r2SCAN+rVV10 gives a slab model of the orthorhombic Pbcn Hf0.5Zr0.5O2 (111) surface (free-standing, 5 cation layers) (orientation given in the axes of a 4.9 × 5.7 × 5.2 Å cell, Hf planes alternating with Zr planes, 4 H2O per surface, in-plane cell area 48 Å²) (remark: this method missed its lab check) a surface energy (mean of both faces, relative to the crystal and free H2O at 0 K) of -0.30 J/m² and an energy change from the bare film (per H2O taken up, negative if favorable) of -1.444 eV.

TASK gives a vacant Si site near the SiO2/4H-SiC interface, SiO2 on both polar faces (3.8 Å beneath the SiO2-covered (000-1) C face of 4H-SiC, interface 2, site coordinated to 4 C) (remark: one site in one model; the defect moves or rebonds away from this site; the same calculation in HSE06 missed its lab check) a transition level above valence band of 4H-SiC (+2/+1) of 0.96 eV, a transition level above valence band of 4H-SiC (+1/0) of 1.83 eV and a transition level above valence band of 4H-SiC (0/-1) of 1.08 eV.

RPBE ΔSCF on r2SCAN+rVV10 geometries predicts that a Cl atom (bonded to Zr, and to Al of the surface; one of 2 alike) of intact adsorbed ZrCl4 on bare Al(111) slab (at a coverage of 0.91/nm²) (remark: its lab check passed, but had no case like this) has a core-level Cl 2p3/2 binding energy (from the Fermi level, calibrated to one measured line) of 198.89 eV.

ωB97X-D3(BJ) gives gaseous AlH2(AsH3)⁺ (singlet, cation of: (arsine)dihydridoaluminium) a zero-point energy of 1.050 eV, a lowest harmonic wavenumber of 21 cm-1 and a highest harmonic wavenumber of 2394 cm-1.

r²SCAN gives Zr5ZnSb3 (P63/mcm) (at the r2SCAN equilibrium geometry) a product ρλ of resistivity and mean free path (constant mean free path, along a) of 30.4 ×10⁻¹⁶ Ω m², a product ρλ of resistivity and mean free path (constant mean free path, along c) of 25.0 ×10⁻¹⁶ Ω m² and a product ρλ of resistivity and mean free path (constant mean free path, from the conductivity's mean over directions) of 28.4 ×10⁻¹⁶ Ω m².

r2SCAN+rVV10 gives XeF2 on hydroxyl-covered rutile SnO2 (110) with μ1-OH and bridging OH densities of 4.7 and 4.7 nm⁻², respectively (0.78 intact molecules per nm²) (remark: not checked against measurements; depends on the slab's thickness) an adsorption energy (negative if bound) of -0.48 eV.

r2SCAN+rVV10 predicts that rock salt AlN with Lu on 25% of the cation sites (stress-free, one quasi-random Al36Lu12N48 cell) has an effective coordination number of Al of 5.6, a mean bond length of Al of 2.066 Å, an effective coordination number of Lu of 5.8, a mean bond length of Lu of 2.234 Å, an effective coordination number of N of 5.5 and a mean bond length of N of 2.097 Å.

harmonic transition-state theory on optB88-vdW//rev-vdW-DF2 gives the reaction CO* → C* + O* on Si-terminated C49-TiSi2(021) (axes a < c < b) (remark: the same calculation in rev-vdW-DF2 missed its lab check on barriers) a log10 of the forward rate constant in s⁻¹ (200 °C) of 3.9, a log10 of the forward rate constant in s⁻¹ (300 °C) of 5.3, a log10 of the forward rate constant in s⁻¹ (400 °C) of 6.3, a log10 of the backward rate constant in s⁻¹ (300 °C, per site at unit coverages) of -9.4 and a log10 of the reaction probability per collision from the gas (300 °C) of -1.4.

r2SCAN-D4//ωB97X-D3(BJ) predicts that gaseous TaI (name: tantalum monoiodide) (remark: the singlet is spin-contaminated, so the true gap may differ much; a ground state's spin is unsure) has an electronic energy of the singlet relative to the quintet of 0.35 eV.

rev-vdW-DF2 gives the RuH(PF3)4 adsorbate on Ru(0001) (remark: a bond is so stretched that an adsorbate may be little more than its pieces; some starts fell apart, so it may be short-lived) a shortest bond from adsorbate Ru to surface Ru of 2.74 Å, a shortest bond from adsorbate P to surface Ru of 2.33 Å, a shortest bond from adsorbate F to surface Ru of 2.16 Å, a shortest bond from adsorbate H to surface Ru of 1.90 Å, a longest Ru-P bond length within the adsorbate of 2.41 Å and a longest F-P bond length within the adsorbate of 1.79 Å.

ωB97M-V/SMD//B3LYP-D4 predicts that the aqueous reaction of HF with Si(NHSiH3)(NH2)2–NHSiH3 (a molecular model of silicon nitride) to cleave the Si–N linkage (3 additional explicit waters, etchant concentration 1 mol/L, associative mechanism, alternative to the lowest-energy path located) (remark: this method missed its lab check; ωB97M-V's Si-N barriers are far below those from measured etch rates) has a Gibbs energy barrier at 25 °C (largest rise from the reactants or any minimum reached first) of 67.7 kJ/mol.

optB88-vdW//r2SCAN+rVV10 gives Mo(CO)6 adsorbed on a full inhibitor layer of 1,2,4-triazole (bound by triazole + OH* → C2H2N3* + H2O; 3.4 per nm²) on a-SiO2 with a surface OH coverage of 4.1 per nm² (simulation cell cross-section 1.45 nm²) (remark: not checked against measurements; one patch of a glass that a learned potential made; the slab has a lower form) a molecular adsorption energy (negative if bound) of -0.75 eV.

r²SCAN gives an O atom (bonded to 3 In and 1 Ga; 3.46 Å from the defect) at interstitial H (charge +1; as a hydroxyl; nearest metals In at 2.6 Å, In at 2.7 Å, In at 2.8 Å, In at 2.9 Å and In at 3.0 Å) in amorphous In-Ga-O with In:Ga = 3:1 (remark: such values missed their lab check; a learned potential made the glass; includes a lasting rearrangement of the glass) a quadrupole coupling C_Q of ¹⁷O of 1.73 MHz and a field-gradient asymmetry η of 0.65.

rev-vdW-DF2 predicts that Ti(N(CH3)2)4 adsorbed on Al-terminated γ-TiAl(110) has a shortest bond from adsorbate Ti to surface Al of 3.18 Å, a shortest bond from adsorbate N to surface Al of 1.98 Å, a longest Ti-N bond length within the adsorbate of 2.23 Å and a longest C-N bond length within the adsorbate of 1.48 Å.

DFT-LDA predicts that Lu-doped wurtzite Al0.67Sc0.33N with Lu on 2.08% of cation sites (zero pressure, one Al31Sc16LuN48 SQS, single-domain state) (remark: the same calculation in r2SCAN+rVV10 missed its lab check) has a piezoelectric constant d33 of 36.2 pm/V, a piezoelectric constant d31 of -12.8 pm/V, a piezoelectric constant d15 of -2.5 pm/V and a piezoelectric constant d33,f of a clamped film (along c) of 16.05 pm/V.

r2SCAN-D4/SMD//B3LYP-D4 predicts that the aqueous cleavage of the B-O bond of B(OH)2-OPO(OH)2 (a cluster model of borophosphosilicate glass) by water (3 further explicit waters, in pure water, associative path) (remark: this method missed its lab check; in ωB97M-V/SMD it lies below a neighboring minimum, so is no barrier from that side) has a Gibbs energy of the second transition state relative to the separated reactants (H transfer, 25 °C) of -15.5 kJ/mol.

LAK on r2SCAN geometries predicts that an O atom (bonded to 1 Ga and 2 Zn at 1.83 to 1.94 Å) in amorphous phase of In-Ga-Zn-O with 1:4:1 cation stoichiometry (defect-free, melt-quenched sample 1) (remark: such values missed their lab check; a learned potential made the glass) has a quadrupole coupling C_Q of ¹⁷O of 5.11 MHz.

r2SCAN+rVV10//rev-vdW-DF2 gives CO adsorbed on Ir(111) (remark: the same calculation in rev-vdW-DF2 missed its lab check on binding energies) a harmonic free energy of adsorption at 10 Pa (200 °C) of -1.25 eV, a harmonic free energy of adsorption at 10 Pa (300 °C) of -1.02 eV and a harmonic free energy of adsorption at 10 Pa (400 °C) of -0.79 eV.

transition-state theory on rev-vdW-DF2//r2SCAN+rVV10 predicts that HfI4 adsorbed on a full inhibitor layer of bis(dimethylamino)dimethylsilane (bound by SiMe2(NMe2)2 → SiC4H12N* + C2H6N*; 1.3 per nm²), less one molecule per cell, on W(110) (clean surface) (1.48 nm² surface unit cell, gas-phase pressure of 10 Pa) (remark: not checked against measurements; with estimated vibrations) has a log10 of the equilibrium fractional coverage by the intact molecule, ignoring reactions (250 °C) of 0.0.

transition-state theory on r2SCAN+rVV10 gives the reaction SiMe3(NHSiMe3) → C6H18NSi2* + H* (by C-H scission; SiMe3(NHSiMe3) = hexamethyldisilazane) on bare Mo(110) (1.12 nm² cell, gas at 10 Pa) (remark: this method missed its lab check on sticking probabilities; assumes that the H is carried off; with estimated vibrations) a log10 of the net rate per site in s⁻¹, ignoring competing reactions (150 °C) of 4.3, a log10 of the net rate per site in s⁻¹, ignoring competing reactions (250 °C) of 4.2, a log10 of the net rate per site in s⁻¹, ignoring competing reactions (350 °C) of 3.7 and a log10 of the net rate per site in s⁻¹, ignoring competing reactions (450 °C) of 3.1.

RPBE//rev-vdW-DF2 predicts that the reaction Hf(NH)Cl* → Hf(NH)* + Cl* on Hf/N-terminated HfN(100) (remark: this method puts whole depositions too far uphill; the program warned about an electronic state) has a reaction energy (each species adsorbed separately) of 0.72 eV.

PBE0-D3(BJ)//ωB97X-D3(BJ) predicts that gaseous CuCl(NMe3) (name: chloro(trimethylamine)copper) (remark: not checked against measurements; the ion is at best metastable; a dipole-bound anion wouldn't show in this basis) has an adiabatic electron affinity of -0.36 eV.

r2SCAN+rVV10 gives one He atom in amorphous SiN:H network in which H makes up 20% of the atoms (Si44N62H26 cell) (saddle point at one simulation cell's bottleneck, Si6N6 ring, centered 1.65 Å from the closest atom of the pristine glass, closest contact He···H = 1.76 Å) (remark: the glass is a bond-switching model) a harmonic wavenumber of the guest with the glass held still (highest mode) of 700 cm-1 and a harmonic wavenumber of the guest with the glass held still (2nd highest mode) of 510 cm-1.

r2SCAN+rVV10 gives the reaction N-H* + SiH2Cl2 → N-SiH2Cl* + HCl (first ligand exchange) on AlN(10-10) with full NH2 coverage of the surface Al sites and full H coverage of the surface N sites (one per site) (periodic surface cell, 0.93 nm²) a length of the new Si-N bond in the product of 1.99 Å.